DFT results

HfTi3C4 (P4/mmm) by BLYP -> density of electronic states g(E) within roughly 0.2 eV on either side of the Fermi level 0.155 states/eV per atom